Computed values

DFT-PBEsol run on Sc2Hf2CoIrCu2 (P-4m2), +1.5% (100) biaxial strain finished: DOS near EF (about ±0.2 eV) = 0.742 states/eV per atom, total energy per atom referenced to zero strain = 4.894 meV atom⁻¹, mean biaxial stress (tension positive) = 3.220 GPa
DFT-r2SCAN run on B20 PtAl, uniaxially strained by -1.6% along [001] finished: DOS near EF (about ±0.2 eV) = 0.186 states/eV per atom, total energy per atom referenced to zero strain = 2.827 meV atom⁻¹, longitudinal stress in uniaxial tension (+) or compression (−) = -3.913 GPa
DFT (LDA) run on Cd2SnGeAs4 (I-42m), applied [110]–[001] shear of +1.5% finished: DOS near EF (about ±0.2 eV) = 0.121 states/eV per atom
DFT-r2SCAN run on Mo3Co3Pt2 (Pmm2) finished: DOS near EF (about ±0.2 eV) = 0.809 states/eV per atom, spin polarisation in the vicinity of the Fermi level = -25.44 %, largest on-site spin moment = 2.046 μ_B
HISS run on SnHfMoS6 (P3m1), pressure: 4 GPa finished: DOS near EF (about ±0.2 eV) = 0.135 states/eV per atom
r2SCAN+rVV10 run on TaSn2S2Se4 (C2/m) finished: DOS near EF (about ±0.2 eV) = 0.185 states/eV per atom
optB86b-vdW run on VFeIrNi (Pmmm), +0.5% (001) biaxial strain (remark: doubtful) finished: DOS near EF (about ±0.2 eV) = 0.651 states/eV per atom, mean carrier speed at the Fermi energy = 3.137 10⁵ m/s, spin polarisation in the vicinity of the Fermi level = -35.75 %, largest on-site spin moment = 1.975 μ_B
HSE12s run on Pt3Cu4 (R3m), +2% (0001) biaxial strain finished: DOS near EF (about ±0.2 eV) = 0.336 states/eV per atom
DFT (LDA) run on TiMoNiSi3 (Amm2) finished: DOS near EF (about ±0.2 eV) = 0.729 states/eV per atom
DFT-PBEsol run on Mo2W3Ni (Amm2), pressure: 8 GPa finished: DOS near EF (about ±0.2 eV) = 1.190 states/eV per atom
DFT-r2SCAN run on LaMoN2 (R-3m), on the lattice of InMoN2 finished: DOS near EF (about ±0.2 eV) = 0.519 states/eV per atom, mean carrier speed at the Fermi energy = 5.126 10⁵ m/s
MS1 run on BaCe4Y4 (I4/mmm) finished: DOS near EF (about ±0.2 eV) = 1.861 states/eV per atom
r2SCAN+rVV10 run on Nb6FePd (Pm-3) finished: DOS near EF (about ±0.2 eV) = 0.715 states/eV per atom
vdW-DF2 run on Nb2C (P-3m1), (11-20) in-plane biaxial strain of +2%, no out-of-plane cell relaxation finished: DOS near EF (about ±0.2 eV) = 0.417 states/eV per atom, mean carrier speed at the Fermi energy = 2.830 10⁵ m/s, total energy per atom referenced to zero strain = 16.56 meV atom⁻¹, mean biaxial stress (tension positive) = 8.616 GPa
DFT-PBEsol run on In4NPSb2 (P3m1), constrained to the In4NPAs2 lattice finished: DOS near EF (about ±0.2 eV) = 0.182 states/eV per atom
DFT-PBEsol run on Au4Ag2Cd3 (C2/m) finished: DOS near EF (about ±0.2 eV) = 0.331 states/eV per atom